Cr2FePt9 (P4/mmm), neutral Pt-on-Fe antisite (Pt_{Fe}), 48 atoms/cell; r2SCAN+rVV10; density of states within about 0.4 eV of the Fermi level: 0.996 states/eV per atom; spin polarisation near the Fermi level: 35.30 %; net spin moment of the cell: 39.62 μB; largest spin moment on one atom: 3.604 μB
W4Rh5Zn (P4/mmm); r2SCAN meta-GGA; density of states within about 0.2 eV of the Fermi level: 0.440 states/eV per atom
SrCaZnAs2 (Cmc21), (100) surface, 8.5 Å film; DFT (PBEsol); electron affinity: 3.17 eV
Na2Ge3P3 (P-1), Te substituting for P (site 3 of 3), 1 in 18; r2SCAN meta-GGA; calculated widest gap near the Fermi level: 1.268 eV; calculated gap between filled and empty levels: 0.000 eV
Ta8Nb (I4/mmm); MACE-MPA-0 (machine-learned potential); bulk modulus: 196 GPa
W2Mo4AlGa (Pmmm); DFT (PBEsol); volume: 15.0 Å³/atom
Sc2AsSb (P4/mmm), Se at the As position (Se_{As}), on 1 of 8 sublattice sites; DFT-LDA; substitution energy: -1.07 eV
BaPd2PSb (Fmmm), S at the P position (S_{P}), on 1 of 6 sublattice sites; r2SCAN meta-GGA; lattice constant a: 6.504 Å; lattice constant b: 6.508 Å; lattice constant c: 21.07 Å; mean distance from the doped site to its 4 nearest neighbours: 2.560 Å; change in volume per atom: 0.266 %
La2CoPdC (P4/mmm), Ag at the Pd position (Ag_{Pd}), on 1 of 6 sublattice sites; r2SCAN-L (remark: doubtful: it includes the strain energy of another functional's geometry); substitution energy: 0.88 eV
Cs2Ga2As2O (C2/m), (110)-oriented surface, 3.8 Å thick; r2SCAN+D4; ionization potential: 3.20 eV
Cd2Hg2SeTe3 (P-4m2), Ga at the Hg position (Ga_{Hg}), on 1 of 8 sublattice sites; r2SCAN meta-GGA; substitution energy: 0.16 eV
IrNiCu4 (P4/mmm), (110)-oriented surface, 9.2 Å thick; HSE06 hybrid DFT; work function: 4.89 eV